{"formula": "O23Si12", "sg": "P1", "xc": "r²SCAN", "density-of-states mass of the electrons [mₑ]": 0.98, "electron mass in the lightest direction [mₑ]": 0.35, "electrons' distance to the next band at their edge [eV]": 0.71, "density-of-states mass of the holes [mₑ]": 1.14, "hole mass in the lightest direction [mₑ]": 0.38, "holes' distance to the next band at their edge [eV]": 1.29}